Simulation summary

hybrid DFT (HSE06) predicts that F on O's site next to Sn on Si's site in α-quartz SiO2 in P3221 (in its lowest form at each charge) (remark: the supercell may bias an open shell's anisotropy; not checked against measurements) has a slope of the formation energy with tensile biaxial strain in the (001) plane (charge 0) of -123 meV/%, a slope of the formation energy with tensile strain under uniaxial stress along [100] (charge 0, minimum over orientations) of -83 meV/% and a slope of the formation energy with tensile strain under uniaxial stress along [100] (charge 0, maximum over orientations) of -35 meV/%.
DD-r2SCAN gives the Fᵢ–v_Ca center in cubic CaF₂ (most favourable atomic arrangement for each defect charge) (remark: the supercell may bias an open shell's anisotropy; not checked against measurements) a slope of the formation energy with tensile biaxial strain in the (001) plane (charge 0, minimum over orientations) of -130 meV/%, a slope of the formation energy with tensile biaxial strain in the (001) plane (charge 0, maximum over orientations) of -75 meV/%, a slope of the formation energy with tensile strain under uniaxial stress along [110] (charge 0, minimum over orientations) of -53 meV/% and a slope of the formation energy with tensile strain under uniaxial stress along [110] (charge 0, maximum over orientations) of 1 meV/%.
hybrid DFT (HSE06) predicts that Bi on Si's site in Si2N2O in Cmc21 (in its lowest form at each charge) (remark: the supercell may bias an open shell's anisotropy; not checked against measurements) has a slope of the formation energy with tensile biaxial strain in the (001) plane (charge 0) of -237 meV/% and a slope of the formation energy with tensile strain under uniaxial stress along [100] (charge 0) of -141 meV/%.
DFT (r2SCAN) gives Li on Ga's site next to Zn on Ga's site in beta-Ga2O3 in C2/m (in its lowest form at each charge) (remark: the pair may not be bound; the supercell may bias an open shell's anisotropy; not checked against measurements) a slope of the formation energy with tensile biaxial strain in the (001) plane (charge -2, Fermi level at the valence band top) of -109 meV/% and a slope of the formation energy with tensile strain under uniaxial stress along [100] (charge -2, Fermi level at the valence band top) of -34 meV/%.
DFT (r2SCAN) gives vanadium (V, which isn't a vacancy) on Y's site in cubic Y2O3 in Ia-3 (in its lowest form at each charge) (remark: the supercell may bias an open shell's anisotropy; not checked against measurements) a slope of the formation energy with tensile biaxial strain in the (001) plane (charge +1, Fermi level at the valence band top, minimum over orientations) of 111 meV/%, a slope of the formation energy with tensile biaxial strain in the (001) plane (charge +1, Fermi level at the valence band top, maximum over orientations) of 147 meV/%, a slope of the formation energy with tensile strain under uniaxial stress along [110] (charge +1, Fermi level at the valence band top, minimum over orientations) of 41 meV/% and a slope of the formation energy with tensile strain under uniaxial stress along [110] (charge +1, Fermi level at the valence band top, maximum over orientations) of 59 meV/%.
DD-r2SCAN gives the Mo_In–Mg_In center in bixbyite In₂O₃ in Ia3̄ (most favourable atomic arrangement for each defect charge) (remark: the supercell may bias an open shell's anisotropy; not checked against measurements) a slope of the formation energy with tensile biaxial strain in the (001) plane (charge +1, Fermi level at the valence band top, minimum over orientations) of 58 meV/%, a slope of the formation energy with tensile biaxial strain in the (001) plane (charge +1, Fermi level at the valence band top, maximum over orientations) of 108 meV/%, a slope of the formation energy with tensile strain under uniaxial stress along [110] (charge +1, Fermi level at the valence band top, minimum over orientations) of 8 meV/% and a slope of the formation energy with tensile strain under uniaxial stress along [110] (charge +1, Fermi level at the valence band top, maximum over orientations) of 39 meV/%.
DFT (r2SCAN) gives the Ta_Zr–Ga_Zr center in monoclinic ZrO₂ (most favourable atomic arrangement for each defect charge) (remark: the supercell may bias an open shell's anisotropy; not checked against measurements) a slope of the formation energy with tensile biaxial strain in the (001) plane (charge -1, Fermi level at the valence band top) of 176 meV/% and a slope of the formation energy with tensile strain under uniaxial stress along [100] (charge -1, Fermi level at the valence band top) of -17 meV/%.
hybrid DFT (HSE06) gives the Y_Ge–N_O center in α-quartz GeO₂ (most favourable atomic arrangement for each defect charge) (remark: the supercell may bias an open shell's anisotropy; not checked against measurements) a slope of the formation energy with tensile biaxial strain in the (001) plane (charge 0) of -99 meV/%, a slope of the formation energy with tensile strain under uniaxial stress along [100] (charge 0, minimum over orientations) of -75 meV/% and a slope of the formation energy with tensile strain under uniaxial stress along [100] (charge 0, maximum over orientations) of 32 meV/%.
DFT (r2SCAN) gives the v_Al–Ge_Al center in sapphire (Al₂O₃) (most favourable atomic arrangement for each defect charge) (remark: the supercell may bias an open shell's anisotropy; not checked against measurements) a slope of the formation energy with tensile biaxial strain in the (001) plane (charge -1, Fermi level at the valence band top) of -103 meV/%, a slope of the formation energy with tensile strain under uniaxial stress along [100] (charge -1, Fermi level at the valence band top, minimum over orientations) of -46 meV/% and a slope of the formation energy with tensile strain under uniaxial stress along [100] (charge -1, Fermi level at the valence band top, maximum over orientations) of -25 meV/%.
DD-r2SCAN gives the Y_Hf–Nb_Hf center in monoclinic HfO₂ in P2₁/c (most favourable atomic arrangement for each defect charge) (remark: the supercell may bias an open shell's anisotropy; not checked against measurements) a slope of the formation energy with tensile biaxial strain in the (001) plane (charge +1, Fermi level at the valence band top) of -65 meV/% and a slope of the formation energy with tensile strain under uniaxial stress along [100] (charge +1, Fermi level at the valence band top) of -3 meV/%.
DFT (r2SCAN) predicts that the v_O–F_O center in A-La₂O₃ (most favourable atomic arrangement for each defect charge) (remark: the spin is unsure; the supercell may bias an open shell's anisotropy; not checked against measurements) has a slope of the formation energy with tensile biaxial strain in the (001) plane (charge -2, Fermi level at the valence band top) of -209 meV/%, a slope of the formation energy with tensile strain under uniaxial stress along [100] (charge -2, Fermi level at the valence band top, minimum over orientations) of -46 meV/% and a slope of the formation energy with tensile strain under uniaxial stress along [100] (charge -2, Fermi level at the valence band top, maximum over orientations) of -28 meV/%.
DD-r2SCAN predicts that Ni_Sn in cassiterite (SnO₂) (most favourable atomic arrangement for each defect charge) (remark: the supercell may bias an open shell's anisotropy; not checked against measurements) has a slope of the formation energy with tensile biaxial strain in the (001) plane (charge -2, Fermi level at the valence band top) of -43 meV/% and a slope of the formation energy with tensile strain under uniaxial stress along [100] (charge -2, Fermi level at the valence band top) of -9 meV/%.
hybrid DFT (HSE06) predicts that the Mg_Hf–C_O center in HfZrO₄ in Pc (ordered alloy, ground-state structure in each charge state) (remark: the supercell may bias an open shell's anisotropy; not checked against measurements) has a slope of the formation energy with tensile biaxial strain in the (001) plane (charge -1, Fermi level at the valence band top) of -8 meV/% and a slope of the formation energy with tensile strain under uniaxial stress along [100] (charge -1, Fermi level at the valence band top) of 62 meV/%.
HSEsol predicts that the v_La–F_O center in rhombohedral LaAlO₃ (most favourable atomic arrangement for each defect charge) (remark: rough, as the host's stress is far from linear; the supercell may bias an open shell's anisotropy; not checked against measurements) has a slope of the formation energy with tensile biaxial strain in the (001) plane (charge -1, Fermi level at the valence band top) of 33 meV/%, a slope of the formation energy with tensile strain under uniaxial stress along [100] (charge -1, Fermi level at the valence band top, minimum over orientations) of -32 meV/% and a slope of the formation energy with tensile strain under uniaxial stress along [100] (charge -1, Fermi level at the valence band top, maximum over orientations) of 58 meV/%.
hybrid DFT (HSE06) predicts that the v_N–Hf_Si center in beta-Si₃N₄ in P6₃/m (most favourable atomic arrangement for each defect charge) (remark: the supercell may bias an open shell's anisotropy; not checked against measurements) has a slope of the formation energy with tensile biaxial strain in the (001) plane (charge 0) of -164 meV/%, a slope of the formation energy with tensile strain under uniaxial stress along [100] (charge 0, minimum over orientations) of -61 meV/% and a slope of the formation energy with tensile strain under uniaxial stress along [100] (charge 0, maximum over orientations) of -30 meV/%.